{"compound": "calcium cadmium beryllium fluoride (CaCdBe₂F₈)", "space_group": "#82", "method": "DFT (r2SCAN)", "formation energy [eV per atom]": -3.45}
{"compound": "vanadium iron boride (VFeB₆)", "space_group": "#31", "method": "DFT (r2SCAN)", "formation energy [eV per atom]": -0.33}